{"compound": "a-SiO2 (4.1 OH/nm²)", "system": "HfCl4 adsorbed on a full inhibitor layer of 2,2,6,6-tetramethyl-3,5-heptanedione (enol) (bound by Hthd + OH* → C11H19O2* + H2O; 1.4 per nm²), less one molecule per cell,, 1.45 nm² of surface per supercell", "method": "transition-state theory on r2SCAN+rVV10", "remark": "not checked against measurements; one patch of a glass that a learned potential made; the slab has a lower form; with estimated vibrations", "Arrhenius activation energy of molecular desorption (250 °C) [eV]": 1.46, "log10 of the prefactor of molecular desorption in s⁻¹ (250 °C)": 17.7, "log10 of the rate constant of molecular desorption in s⁻¹ (150 °C)": 0.3, "log10 of the rate constant of molecular desorption in s⁻¹ (250 °C)": 3.6, "log10 of the rate constant of molecular desorption in s⁻¹ (350 °C)": 5.9}
{"compound": "amorphous form of InGaZnO4", "system": "In atom (with a share of the trapped electrons; neighbours O at 2.13, 2.15, 2.21, 2.40 and 2.43 Å; nearest metal In at 2.84 Å; 3.62 Å from the defect) at interstitial H (charge -1; as a hydroxyl; nearest metals Zn at 2.4 Å, Zn at 2.5 Å, In at 2.6 Å, Zn at 3.0 Å and Ga at 3.4 Å)", "method": "HSE06 on r2SCAN geometries", "remark": "such values missed their lab check, which had only other elements; a learned potential made the glass; metals trap two of the electrons, and in HSE06 such forms are almost never as stable as charge +1", "quadrupole coupling C_Q of ¹¹⁵In [MHz]": 202, "field-gradient asymmetry η": 0.49}
{"compound": "a-HfO2 (6.7 OH/nm²)", "system": "reaction O-H* + HfI4 → O-HfI3* + HI at a full inhibitor layer of bis(dimethylamino)dimethylsilane (bound by SiMe2(NMe2)2 + H* → SiC4H12N* + C2H7N; 1.7 per nm²), less one molecule per cell,, 1.19 nm² of surface per supercell", "method": "HSE06-D3(BJ)//r2SCAN+rVV10", "remark": "not checked against measurements; from a constrained structure, not a true saddle; one patch of a glass that a learned potential made; the top may be a constrained point on the way into the layer", "transition-state energy (relative to the separated reactants) [eV]": -1.79, "shift of the transition-state energy by the inhibitor (inhibited less uninhibited surface, each at its best site) [eV]": 0.82}
{"compound": "bare Mo(110)", "system": "dicarbonyl(methylcyclopentadienyl)(nitrosyl)molybdenum adsorbed on a full inhibitor layer of butanethiol (bound by BuSH → C4H9S* + ½ H2; 5.9 per nm²), 1.54 nm² cell, gas at 10 Pa", "method": "transition-state theory on r2SCAN+rVV10", "remark": "not checked against measurements; with estimated vibrations", "log10 of the equilibrium fractional coverage by the intact molecule, ignoring reactions (250 °C)": -10.5}